Task: estimate the r2SCAN on r2SCAN+rVV10 geometries result for a surface N atom (bonded to 2 H and Si, and to Ga of the adsorbate; donating an H bond to N; level with the adsorbate-free surface's top heavy atom) beside intact adsorbed GaEt3 on Si3N4(0001) (β phase, NH2: 6.0 nm⁻², NH: 6.0 nm⁻²) (adsorbate coverage of 0.67 per nm²).
Answer: Bader charge of N (ground state) -1.60 e and Bader charge of N (with the core hole, counting its charge) -1.45 e

Q: What does r2SCAN+rVV10 give for the band of the skeletal bend at Mo bonded to Cl and three O (the higher in wavenumber of 2 such; one mode per cell) at the reacting site after the step O-H* + MoO2Cl2 → O-MoO2Cl* + HCl on Ge(100)-(2×1), with one OH and one H on each dimer, and every OH on the same side of the row (1.3 nm² cell) (remark: not checked against measurements; this method's intensities are noisy on Si and Ge, and weak ones by twofold or more; the product may have lower forms)?
A: The infrared intensity (per cell, field normal to the surface) is 2.9 km/mol.